DFT results

| Crystal | Symmetry | Case | Theory | Remark | Result |
|---|---|---|---|---|---|
| Mg2Zn3S3Se2 | R3m | on the lattice of Cd2Zn3S3Se2 | r2SCAN meta-GGA | - | mean distance to the nearest neighbour 2.432 Å; mean distance from the Mg site to its 4 nearest neighbours 2.513 Å |
| Sc3InN4 | I4/mmm | - | PET-OMat-S (machine-learned potential) | without LO-TO splitting | top optical phonon 509 cm⁻¹ |
| WMoRu2 | P4/mmm | - | HSE06 hybrid DFT | - | energy of formation 0.09 eV per atom |
| SrCa2In2As4 | C2/m | - | PET-OMat-S (machine-learned potential) | - | lowest optical phonon at the zone centre (negative if imaginary) 57.52 cm⁻¹ |
| FrCdI3 | Pm-3m | - | r2SCAN meta-GGA | - | volume 43.1 Å³ per atom |
| Rh3Al | I4/mmm | - | HSE06 hybrid DFT | - | density of states within about 0.2 eV of the Fermi level 0.366 states/eV per atom; mean Fermi velocity 3.694 10⁵ m/s |
| LaIr3Rh2 | P6/mmm | - | PET-OMat-S (machine-learned potential) | - | shear modulus (Hill average) 70.38 GPa; Young's modulus (Hill average) 188.4 GPa; elastic constant C11 269.4 GPa; elastic constant C12 149.2 GPa; elastic constant C13 142.5 GPa; elastic constant C33 354.3 GPa |
| Zr3S3SeTe2 | Cm | +3% biaxial strain in the (001) plane | rVV10 | - | volume 27.7 Å³ per atom |